Task: estimate the DFT (r2SCAN) result for the 12 O atoms (those within 4 Å of the defect) at an O vacancy holding one H (charge +1; as H on metal; the missing O was bonded to 4 In; nearest metals In at 2.1 Å, In at 2.1 Å, In at 2.4 Å, In at 2.5 Å and In at 3.6 Å) in amorphous In-Zn mixed oxide with a molar In-to-Zn ratio of 1:1 (remark: not checked against measurements; a learned potential made the glass; without the cell's charged background, about 0.2 eV higher per unit of positive charge).
Answer: mean initial-state O 1s binding-energy shift (relative to the same atoms without the defect) 0.15 eV

Task: estimate the ωB97X-D3(BJ) result for gaseous SiFClI2⁺ (doublet, cation of: chlorofluorodiiodosilane).
Answer: I-Si-I angle 84 degrees

Q: What does ωB97M-V//r2SCAN+rVV10 give for SiH3Me adsorbed on α-cristobalite SiO2(101) with 4.9 single silanols per nm² (coverage 0.61 per nm², intact) (remark: the same calculation in r2SCAN+rVV10 missed its lab check)?
A: The adsorption energy (negative if bound) is -0.32 eV.

Q: What does r2SCAN ΔSCF on r2SCAN+rVV10 geometries give for an F atom (bonded to 3 Mo of the surface) of reacted HF (split into F (on Mo) and H (on Mo)) on clean Mo(110) (surface coverage 0.89 nm⁻²) (remark: its lab check passed, but had no case like this; other products may be lower)?
A: The core-level F 1s binding energy (from the Fermi level, calibrated to one measured line) is 684.64 eV.

Task: estimate the ωB97M-V/C-PCM//B3LYP-D4 result for neutral aqueous hydrolysis of In(OH)₂(H₂O)–SbH₂ (a cluster mimicking InSb) at the In–Sb bond (hydrolyzed in pure water, 3 more waters included explicitly) (remark: this method missed its lab check; the metal has fewer neighbors than in many solids, so may react far more easily than its film; the metal may hold too few waters; ωB97M-V's barriers on metals are below measured ones).
Answer: Gibbs energy barrier at 25 °C (largest rise from the reactants or any minimum reached first) 149.4 kJ/mol and log10 of the Eyring rate per bond in s⁻¹ (25 °C, in pure water) -13.4

Q: What does PBE0-D3(BJ) give for the gas-phase reaction GeMe(NH2)3 → Ge(NH2)3 + Me?
A: The Ge-C distance to the leaving ligand in the reactant is 1.938 Å, the total Wiberg-Mayer bond order to the leaving ligand is 0.86, the relaxed force constant of the bond that breaks is 267 N/m, the Bader charge on the leaving ligand in the reactant is -0.38 e and the electronic dissociation energy to unrelaxed fragments is 377 kJ/mol.

Task: estimate the DD-PBE0 on HSE06 geometries result for the In_Hf–V_O pair in monoclinic HfO₂ (charge state -2, total spin 1/2, O site with CN = 3 (avg. O–Hf 2.08 Å), point group ≈ C1).
Answer: net spin on all the Hf atoms 0.61 electrons, net spin on all the In atoms 0.05 electrons and net spin on all the O atoms 0.34 electrons

Q: What does DFT (r2SCAN) give for a water molecule taken up intact or as two OH groups by an amorphous oxide of indium, gallium and zinc in the atomic ratio 2:1:2 (at a site beside a void where it rests at charge 0 as two hydroxyls, with O bonded to In at 2.19 Å, Zn at 2.24 Å, In at 2.28 Å, and O bonded to Zn at 2.07 Å, Zn at 2.15 Å, In at 2.23 Å, Fermi level at the conduction band minimum, against water vapour) (remark: a learned potential made the glass; not checked against measurements, and a related check on crystals missed; without dispersion; one site in one model)?
A: The formation energy (charge 0) is -0.94 eV.